Simulation summary

compound  space group  system  theory  remark  result
amorphous In-Ga-Zn oxide (In:Ga:Zn = 1:3:2)  -  In atom (with a share of the trapped electrons; neighbours O at 2.09, 2.18, 2.38 and 2.40 Å; nearest metal Zn at 2.88 Å; 1.54 Å from the defect) at an O vacancy (charge 0; the missing O was bonded to 1 In, 1 Ga and 2 Zn; nearest metals In at 1.5 Å, Zn at 1.8 Å, Ga at 2.0 Å, Zn at 2.5 Å and Ga at 3.6 Å)  LAK ΔSCF on r²SCAN geometries  not checked against measurements; a learned potential made the glass  In 3d XPS binding energy shift vs. the mean over In atoms in the defect-free film -0.69 eV
a shorted capacitor of wurtzite Al0.67Sc0.33N (0001) between Mo(110) electrodes  -  8 cation planes thick, ordered alloy with zigzag chains of the rarer cation, bcc Mo strained to fit the film, single domain, with In in place of all the outermost cations at its top interface, polarized away from the top interface, planes counted from the interface that the polarization points away from  r²SCAN+rVV10  not checked against measurements; an interface reacted  layer-averaged cation Bader charge (cation layer 7) 2.23 e; layer-averaged cation Bader charge (cation layer 8) 2.05 e
ferroelectric Pca2_1 Hf0.5Zr0.5O2(001) film sandwiched between W(110) electrodes under short-circuit conditions  -  8 cation planes thick, ordered alloy, bcc W strained to fit the film, abrupt single-domain model, polarization counted from cubic fluorite, with Mo in place of all the outermost cations and 1 O added for each outermost cation at its top interface  r²SCAN+rVV10  not checked against measurements; sensitive to spin  ΦBn(P↑) − ΦBn(P↓), averaged over both interfaces -0.23 eV
α-quartz silicon dioxide  -  sulfur-oxygen pair (S_O–O_i), charge -1, spin 1/2, about C1 symmetry, nucleus: O with 2 Si at 1.61 to 1.62 Å, 2.8 Å from the atom with the most spin  r²SCAN on HSE06 geometries  this charge is never the stable one  ¹⁷O CQ -5.82 MHz; Voronoi spin population of the atom 0.019 electrons
OH adsorbed on Mo(110) with a precoverage of 3.6 PF3 nm⁻²  -  1.12 nm² surface supercell  optB88-vdW//rev-vdW-DF2  the same calculation in rev-vdW-DF2 missed its lab check on clean surfaces  ΔE_form (ref. H2O(g) and H2(g)) -1.64 eV; change in adsorption energy relative to the clean surface (positive = weaker binding) -0.17 eV
amorphous Ta2O5 with a surface OH density of 4.7 nm⁻²  -  C atom (bonded to 2 H, C and S) of intact adsorbed EtSH, adsorbed at a surface density of 0.79 × 10¹⁴ per cm²  HSE06 ΔSCF on r²SCAN+rVV10 geometries  its lab check passed, but had no case like this; one small patch, and a learned potential made the glass; the surface is metastable, as it has a lower form  C 1s binding energy (referenced to the vacuum level of the adsorbate-free surface, calibrated to one measured line) 290.53 eV
H-terminated Si(001)-(2×1) under +1.5% in-plane strain  -  reaction Si3H8(g) + H* → SiH3* + Si2H6(g) (exchange with a surface group; the molecule's Si atom gives one of its own H atoms to the leaving group, and takes the surface's) at a surface Si atom, surface cell area 2.44 nm²  transition-state theory on ωB97M-V//r²SCAN+rVV10  not checked against measurements  log10 of the rate constant in s⁻¹ from the adsorbed state at 800 °C 3.7; log10 of the rate constant in s⁻¹ from the adsorbed state at 1000 °C 5.2
4H-silicon carbide  P63mc, No. 186  cadmium incorporated on the silicon sublattice, 4H polytype, charge 0, spin 1, on the hexagonal site of Si, about Cs symmetry, nucleus: Cd with 4 C at 2.11 to 2.20 Å, part of the defect, 2.18 Å from the atom with the most spin  DD-PBE0 on HSE06 geometries  -  Voronoi spin population of the atom 0.155 electrons
zinc-blende gallium(III) phosphide  -  cadmium-vacancy pair (Cd_Ga–V_Ga), charge -2, atom: Ga with 4 P at 2.36 to 2.63 Å, 3.5 Å from the defect  r2SCAN  -  ground-state Bader charge of Ga 0.79 e; Bader charge difference Δq of Ga (defective minus pristine crystal) -0.01 e
monoclinic hafnia  -  sulfur-tin pair (S_O–Sn_Hf), charge -1, spin 1/2, on the O site with 3 Hf at a mean 2.08 Å, about C1 symmetry, nucleus: O with 3 Hf at 2.11 to 2.19 Å, 2.46 Å from the atom with the most spin  DD-PBE0 on HSE06 geometries  this charge is never the stable one  ¹⁷O isotropic hyperfine coupling constant -33.6 MHz; uniaxial hyperfine constant b of the oxygen-17 nucleus (A∥ = a + 2b) -4.45 MHz; ¹⁷O CQ -0.69 MHz; Voronoi spin population of the atom 0.044 electrons
cobalt disilicide  Fm-3m, No. 225  rhodium incorporated on the silicon sublattice, Δμi ≤ 0 and vacancy E_f ≥ 0 as the only bounds on the rich limits, no limits from other compounds  RPBE on r²SCAN geometries  not checked against measurements  Rh impurity formation energy in the Co-rich limit, referenced to bulk Rh 0.03 eV; Rh impurity formation energy in the Si-rich limit, referenced to bulk Rh 0.65 eV
HfSiO4  I41/amd  La on Hf's site next to P on Si's site, charge -1, spin 1/2, about C1 symmetry  DD-PBE0 on HSE06 geometries  this charge is never the stable one  spin population summed over all Hf atoms 0.03 electrons; spin population summed over all La atoms 0.00 electrons; spin population summed over all O atoms 0.47 electrons; spin population summed over all P atoms 0.49 electrons; spin population summed over all Si atoms 0.01 electrons
tungsten  Pm-3n, No. 223  substitutional manganese dopant, most favorable crystallographically distinct site  RPBE on r²SCAN geometries  not checked against measurements  dissolution energy of Mn, referenced to bulk Mn 0.24 eV
near-interface Ga_Si in an a-SiO2/a-InGaZnO4 stack  -  at a depth of 1.3 Å in amorphous SiO2 from interface 1, 4-fold coordinated by O  HISS  one site in one model; involves a charge at which the stack's own anions bond to each other; the same calculation in HSE06 missed its lab check  (+1/-1) charge transition level above the a-InGaZnO4 VBM 1.24 eV
Al(CH3CH(CH2)CH3)2* + CuI* → Al(CH3CH(CH2)CH3)2I* + Cu* on Al/Cu-terminated η2-CuAl(001), axes b < c < a  -  -  r²SCAN+rVV10//rev-vdW-DF2  this method puts whole depositions too far uphill  energy of reaction with all species adsorbed separately 0.41 eV
C  Fd-3m  S on C's site next to Si on C's site, charge -1, spin 1/2, about Cs symmetry, nucleus: C with 4 C at 1.51 to 1.55 Å, 5.3 Å from the atom with the most spin, mean of 2 alike  HSE06  -  principal ¹³C hyperfine coupling constant of smallest magnitude 20.2 MHz; middle principal component of the carbon-13 HFC tensor (ordered by magnitude) 20.5 MHz; A(¹³C) principal value (largest in magnitude) 23.4 MHz; core spin-polarisation contribution to the ¹³C Fermi contact term -0.64 MHz
borosilicate glass with an atomic ratio B:Si = 4:15 (modeled as Si30B8O72)  -  one HF molecule, at one cell's bottleneck, in a ring of 8 Si, 2 B and 10 O atoms, centred 2.1 Å from the nearest atom of the undisturbed glass, closest contact H to O 1.46 Å  r²SCAN+rVV10  not checked against measurements; the glass is a bond-switching model  Ea for permeation (highest transition state on the easiest route through the glass vs. the free gas) 0.14 eV; migration energy Em (deepest site to the peak of the lowest-barrier path across the glass) 0.67 eV; zero-point energy correction to the permeation barrier 0.08 eV
amorphous In-Ga-Zn oxide (In:Ga:Zn = 2:3:1)  -  O atom (bonded to 3 Ga; to 1 In and 3 Ga without the defect; 3.18 Å from the defect) at an O vacancy (charge +2; the missing O was bonded to 1 In and 2 Ga; nearest metals Ga at 2.3 Å, Ga at 2.4 Å, In at 2.6 Å, Zn at 2.8 Å and Ga at 3.1 Å)  HSE06 on r²SCAN geometries  such values missed their lab check; a learned potential made the glass; includes a lasting rearrangement of the glass  ¹⁷O quadrupolar coupling constant C_Q 4.18 MHz
sphalerite-type cadmium telluride  -  indium-hydrogen pair (In_Cd–H_i), charge 0, atom: In with 1 H at 1.78 Å and 4 Te at 2.83 to 3.57 Å, part of the defect  PBEsol ΔSCF on r²SCAN geometries  such values missed their lab check, which had only other elements  In 3d core-level binding energy shift relative to substitutional In on the Cd site in charge state +1 -0.76 eV
an extra W atom in amorphous Cu50Zr50  -  relaxed from the largest voids, mean over sites  r2SCAN  not checked against measurements; a learned potential made the glass  E_sol (ref. bulk W) 1.25 eV
Ta(NMe2)5 adsorbed on GaN(0001), with NH2 on three in four of the top Ga atoms and NH3 on the rest  -  not dissociated, surface concentration 0.95E14 cm-2  HSE06-D3//r²SCAN+rVV10  not checked against measurements; the slab has an unscreened polarization field  adsorption energy (negative if bound) -0.85 eV
aqueous-phase attack of the HF2⁻ ion that cleaves the Si–N bond of Si(NH2)2(OH)-NHSiH3 (a cluster representing silicon nitride)  -  1 M etchant, 4 more waters treated explicitly, associative channel  r²SCAN-D4/SMD//B3LYP-D4  this method missed its lab check  relative free energy of the product complex (PC) at 25 °C, with the sum of the isolated reactants set to zero -32.5 kJ/mol
bixbyite In2O3  Ia-3  Os on In's site, charge +3, spin 1, on the In site with 6 O at a mean 2.19 Å, about C2 symmetry, nucleus: Os with 6 O at 1.85 to 2.08 Å, part of the defect and with the most spin  PBEsol on HSE06 geometries  transition-metal guests' couplings missed their lab check; much of the isotropic part may be the PAW potential's error; the PAW potential made test molecules' isotropic parts too large; the orbital term is left out, and may be large; the isotropic part lacks core polarization  A_iso(¹⁸⁹Os) -170 MHz
the gas-phase dissociative ionization e⁻ + Si(OMe)3(Me-amd) → Si(OMe)2(Me-amd)⁺ + OCH3 + 2 e⁻  -  Me-amd: N,N'-dimethylacetamidinato  PBE0-D3(BJ)//ωB97X-D3(BJ)  not checked against measurements  thermochemical onset at 0 K 8.74 eV
the reaction TaF* → Ta* + F* on Al-terminated Al3Ta(110) precovered with 9.3 C per nm²  -  1.4 nm² cell  rev-vdW-DF2  this method puts whole depositions too far uphill; the surface itself rearranges; the layer rearranges into a lower form than its reference; an adsorbed state may be short-lived; the layer has a lower arrangement that the search missed; the search may have missed a lower arrangement of the layer; may include a further rebuilding of the surface  energy of reaction with all species adsorbed separately -0.77 eV
AlN(10-10) with OH and H coadsorbed one per site on all first-layer Al and N atoms respectively  -  band of the Al-O stretch of OH bonded to Al (2 modes per cell) at the reacting site after the step O-H* + HfCl4 → O-HfCl3* + HCl, 0.9 nm² supercell  PBEsol  not checked against measurements; the product may have lower forms; rough, from few k-points  per-cell infrared absorption intensity summed over x and y in the surface plane 49 km/mol
unpassivated GaAs(110) surface  -  reaction SiH3(NiPr2) → SiH3* + NiPr2* (dissociative adsorption), surface cell area 1.35 nm²  r²SCAN+rVV10  -  d(Si–As) at the TS (bond formed) 2.53 Å; d(N–Ga) at the TS (bond formed) 2.08 Å; transition-state interatomic distance of the Si–N bond broken in the reaction 2.13 Å; lower bound on the TS imaginary frequency 124 cm-1
tungsten diselenide  -  primary W recoil, 2H phase, one run with a 17.2 eV PKA bonded to 6 Se atoms, 150-atom cell at 0 K, r2SCAN+rVV10 lattice constants, PKA launched ~3° off [0001] and 48° from the vector to a bonded neighbour, aimed 0.2 Å wide of the Se atom 4.9 Å in front  r2SCAN  not checked against measurements  trajectory maximum of E_pot − E_pot(perfect crystal) 14.12 eV
polar orthorhombic (Pca21) HfO2 with La on 6.25% of the cation sites and Nb on 6.25% of the cation sites  -  (001) film at 0% biaxial strain, one quasi-random Hf28La2Nb2O64 cell, uniform polarization reversal with the polar and spacer layers swapping roles  r²SCAN+rVV10  -  mean anion displacement relative to the cations 0.561 Å; Z* of an anion averaged over its travel -1.96 e
zinc-blende InP  F-43m  Mg on In's site next to P on In's site, charge 0, C1 symmetry, local vibrational mode: the 2nd highest of 12 found about its light atoms  PBEsol at r²SCAN's lattice  further local modes may be missing  harmonic vibrational frequency (64-site supercell, single k-point) 366 cm-1
a 2-atom Mn cluster on bare TiC(100)  -  lowest form found, unreacted with the surface  r²SCAN+rVV10  this method missed its lab check  per-atom dissociation energy of the supported cluster into isolated adatoms 0.50 eV; detachment energy of one atom to an isolated adatom 1.00 eV; Eb/n relative to isolated gas-phase atoms (positive = bound) 2.48 eV
(2×1)-reconstructed Ge(100) surface with each dimer capped by one SH and one H and all SH on the same side of the row  -  band of the symmetric Si-C stretch of CH3 bonded to Si (one mode per cell) at the reacting site after the step S-H* + SiMe3(NMe2) → S-SiMe3* + HNMe2, 1.3 nm² supercell  r²SCAN+rVV10  not checked against measurements; the product may have lower forms  out-of-plane IR intensity per cell 8.9 km/mol